DFT results

Formula  System  Theory  Remark  IR band intensity per simulation cell (electric field along the surface normal) [km/mol]
SiO₂ (amorphous, surface OH: 4.1 nm⁻²)  band of the skeletal bend at Hf bonded to three N and O (mixed with the skeletal bend at N bonded to two C and Hf; torsion of CH3 bonded to N; one mode per cell) at the reacting site after the step O-H* + Hf(NEtMe)4 → O-Hf(NEtMe)3* + HNEtMe, 1.5 nm² cell  r²SCAN+rVV10  not checked against measurements; one small patch, and a learned potential made the glass; the product may have lower forms; less sure, as it couples to atoms that were held  9.0
adsorbate-free Si(001)-(2x1)  band of the Si-Si stretch of Si bonded to two Cl and two Si (mixed with the motion of the slab's own bonds; the lower in wavenumber of 2 such; one mode per cell) at the reacting site after the step SiCl2(g) → SiCl2* (at the two atoms of one dimer (bare Si and bare Si)), 2.4 nm² cell  PBEsol  not checked against measurements; the product may have lower forms; less sure, as it couples to atoms that were held  0.8